At the ωB97X-D3(BJ) level, the gas-phase adduct of W(CH3)4(OH)2 with H2O preceding protonolysis to W(CH3)3(OH)3 and CH4 (spin singlet) shows a d(W–C) for the bond broken by the reaction of 2.17 angstrom, a Mayer bond order (MBO) of the W–C bond cleaved during the reaction of 1.01, a d(H–O) for the bond broken by the reaction of 0.97 angstrom, a Mayer bond order (MBO) of the H–O bond cleaved during the reaction of 0.98, a distance between the W and O atoms that become bonded in the reaction of 4.26 angstrom and a Mayer bond order of the new W–O bond made by the reaction of 0.00.